Computed values

[r2SCAN] Co3PrP2 (Pmmn): electrons per atom (filled shells, Pr 5d) = 2.6, band centre from the Fermi level (filled shells, Pr 5d) = -3.09 eV, electrons per atom (filled shells, Co 3d) = 7.9, band centre from the Fermi level (filled shells, Co 3d) = -2.06 eV, electrons per atom (filled shells, P 3p) = 3.7, band centre from the Fermi level (filled shells, P 3p) = -4.78 eV
[r2SCAN+rVV10] InBeNaF4 (P21/m): electrons per atom (filled shells, In 5s) = 1.7, band centre from the valence band top (filled shells, In 5s) = -1.60 eV, electrons per atom (filled shells, In 5p) = 0.6, band centre from the valence band top (filled shells, In 5p) = -3.59 eV, electrons per atom (filled shells, F 2p) = 5.6, band centre from the valence band top (filled shells, F 2p) = -4.69 eV
[r2SCAN] Ba3Sn (P63/m): electrons per atom (filled shells, Ba 5p) = 6.0, band centre from the Fermi level (filled shells, Ba 5p) = -14.82 eV, electrons per atom (filled shells, Sn 5s) = 1.8, band centre from the Fermi level (filled shells, Sn 5s) = -6.97 eV, electrons per atom (filled shells, Sn 5p) = 4.4, band centre from the Fermi level (filled shells, Sn 5p) = -1.65 eV
[r2SCAN] TiNi2Ga5 (I4/mmm): electrons per atom (filled shells, Ti 3d) = 3.1, band centre from the Fermi level (filled shells, Ti 3d) = -1.92 eV, electrons per atom (filled shells, Ni 3d) = 8.9, band centre from the Fermi level (filled shells, Ni 3d) = -2.25 eV, electrons per atom (filled shells, Ga 4s) = 1.0, band centre from the Fermi level (filled shells, Ga 4s) = -7.26 eV
[r2SCAN] FrRuF6 (R-3m): electrons per atom (filled shells, Ru 4d) = 5.2, band centre from the valence band top (filled shells, Ru 4d) = -4.08 eV, electrons per atom (filled shells, F 2p) = 5.5, band centre from the valence band top (filled shells, F 2p) = -2.77 eV
[r2SCAN] ZnAuPdMg (Pmmm): electrons per atom (filled shells, Pd 4d) = 9.6, band centre from the Fermi level (filled shells, Pd 4d) = -3.18 eV, electrons per atom (filled shells, Au 5d) = 9.8, band centre from the Fermi level (filled shells, Au 5d) = -5.29 eV, electrons per atom (filled shells, Zn 3d) = 10, band centre from the Fermi level (filled shells, Zn 3d) = -7.64 eV
[r2SCAN] LaWGe3 (P63/mmc): electrons per atom (filled shells, La 5d) = 2.1, band centre from the Fermi level (filled shells, La 5d) = -3.88 eV, electrons per atom (filled shells, La 4f) = 0.3, band centre from the Fermi level (filled shells, La 4f) = -1.65 eV, electrons per atom (filled shells, W 5d) = 5.2, band centre from the Fermi level (filled shells, W 5d) = -2.95 eV
[r2SCAN] Rh4ZrCa2As3 (P-4m2): electrons per atom (filled shells, As 4p) = 3.8, band centre from the Fermi level (filled shells, As 4p) = -4.33 eV